Calculated properties

[r2SCAN+rVV10] O17 Pb15 Ti1 (Pmm2): average frequency weighted by the Pb partial VDOS = 93 cm^-1, average frequency weighted by the Ti partial VDOS = 336 cm^-1, average frequency weighted by the O partial VDOS = 356 cm^-1